Compound & Symmetry & Case & Theory & Remark & Formation enthalpy [eV] \\
\hline
orthorhombic HfTiSi$_{4}$ & F222 & neutral oxygen at an interstitial site, 36-atom cell, μ$_{i}$ = μ$_{i}$(pure element) & GGA-PBEsol & - & -1.42 \\
rhombohedral bismuth arsenide (BiAs) & R3m & neutral bismuth on the arsenic site, As-rich case, periodic cell with 32 atoms & LAK & doubtful: it includes the strain energy of another functional's geometry & 0.63 \\
rutile titanium dioxide & - & neutral vacancy on the titanium sublattice, O-rich case, periodic cell with 24 atoms & GGA-PBE & doubtful: it includes the strain energy of another functional's geometry & 5.36 \\
hexagonal TaMoS$_{2}$Se$_{2}$ & P$\bar{6}$m2 & neutral vacancy on the molybdenum sublattice, 24-atom cell, μ$_{i}$ = μ$_{i}$(pure element) & rev-vdW-DF2 & - & 5.00 \\
monoclinic SnSi$_{5}$Ge$_{5}$C & Pm & neutral carbon on the germanium site (site 1 of 5), 24-atom cell, μ$_{i}$ = μ$_{i}$(pure element) & GGA-PBEsol & - & 2.09 \\
KRbAu2 & Fm-3m & neutral Au vacancy, 32-atom cell, from the pure elements & GGA-PBE & doubtful & -0.03 \\
rhombohedral ScNbC$_{2}$ & R$\bar{3}$m & neutral vacancy on the niobium sublattice, 28-atom cell, μ$_{i}$ = μ$_{i}$(pure element) & GGA-PBEsol & - & 9.53 \\
In3Ga2P3Sb2 & Cm & neutral P-on-Ga antisite (site 2 of 2), 30-atom cell, from the pure elements & revPBE & doubtful: it includes the strain energy of another functional's geometry & 2.08 \\
tetragonal AgCuIn$_{4}$ & I422 & neutral copper on the indium site, 24-atom cell, μ$_{i}$ = μ$_{i}$(pure element) & r2SCAN+D3(BJ) & - & 0.82 \\
monoclinic Ga$_{3}$Al$_{2}$P$_{4}$As & Cm & neutral hydrogen at an interstitial site, 30-atom cell, μ$_{i}$ = μ$_{i}$(pure element) & GGA-PBEsol & - & 1.74 \\
rhombohedral TaMo & R$\bar{3}$m & neutral molybdenum on the tantalum site (next to 2 Mo and 6 Ta), Ta-rich case, periodic cell with 32 atoms & r²SCAN & - & -0.22 \\
tungsten disulfide (WS$_{2}$) & - & neutral sulfur on the tungsten site in a sheet, S-rich case, periodic cell with 36 atoms & optB88-vdW & doubtful: it includes the strain energy of another functional's geometry & 3.36 \\